First-principles data

(110)-oriented beta-SiC surface, 10.8-Å-thick slab passivated with hydrogen by PBE → ionization potential (IP) 5.07 eV
GeCrTe<sub>3</sub> (R-3, rhombohedral), ultrathin sheet, 1 ML by LDA → ionization potential (IP) 5.16 eV
O<sub>3</sub>I (P-1, triclinic), ultrathin sheet, 1 ML by PBE0@PBE → ionization potential (IP) 9.62 eV
(010)-oriented Mg<sub>2</sub>ZnSi<sub>3</sub>N<sub>6</sub> surface (Cm, monoclinic), thickness t = 9.2 Å by r2SCAN → ionization potential (IP) 4.86 eV
(010)-oriented InGaAsP surface (Pmc2<sub>1</sub>, orthorhombic), thickness t = 7.2 Å by PBE → ionization potential (IP) 4.86 eV
Tl2O (R-3m), sheet, 2 layers by r2SCAN+D4 → ionization potential (IP) 4.93 eV
HfZrSe4, sheet by PBE → ionization potential (IP) 5.46 eV
(11-20)-oriented PbSiC<sub>2</sub> surface (R3m, rhombohedral), thickness t = 10.2 Å by rSCAN → ionization potential (IP) 4.14 eV
In2PBr (Pmn21), sheet, 1 layer by PBEsol+D3 → ionization potential (IP) 5.31 eV
(11-20)-oriented CdGeO<sub>3</sub> surface (R-3c, rhombohedral), thickness t = 5.3 Å by rev-vdW-DF2 → ionization potential (IP) 6.41 eV
layered LiMoO2 (R-3m), (11-20) surface, 5.5 Å film by PBEsol → ionization potential (IP) 3.19 eV
PbBr<sub>2</sub>, ultrathin sheet by vdW-DF-cx → ionization potential (IP) 6.87 eV
1T-PtS2 (P-3m1), sheet, 1 layer by LDA → ionization potential (IP) 6.56 eV
Ga<sub>4</sub>Te<sub>2</sub>SeS, ultrathin sheet by PBEsol (remark: doubtful) → ionization potential (IP) 5.60 eV
(11-20)-oriented wurtzite AlP surface, thickness t = 15.5 Å by rSCAN → ionization potential (IP) 6.02 eV
CaO, (001) surface slab, ~14 Å thick by RPBE → ionization potential (IP) 3.90 eV
trigonal Te (P3121), (0001) surface, 6.0 Å film by PBE+D3(BJ) → ionization potential (IP) 5.50 eV; vs experiment: Te (P3121): ionisation energy 4.9 eV (photoemission threshold)
LiBeAs (P4/nmm), (100) surface, 11.3 Å film by PBE → ionization potential (IP) 4.18 eV
HfSSe (P3m1, trigonal), ultrathin sheet, 5 layers thick by LDA (remark: doubtful) → ionization potential (IP) 6.03 eV
(110)-oriented tetragonal AgInSe<sub>2</sub> surface, thickness t = 10.9 Å by PBE → ionization potential (IP) 5.61 eV
(11-20)-oriented NaBiS<sub>2</sub> surface (R-3m, rhombohedral), thickness t = 12.2 Å by HSE06@PBE → ionization potential (IP) 5.27 eV
(100)-oriented orthorhombic ZnGeN<sub>2</sub> surface, thickness t = 8.2 Å by LDA → ionization potential (IP) 5.66 eV
TiSeTe, ultrathin sheet by PBE (remark: doubtful) → ionization potential (IP) 5.28 eV
(100)-oriented GaScO<sub>3</sub> surface (C2/m, monoclinic), thickness t = 19.0 Å by PBE → ionization potential (IP) 6.46 eV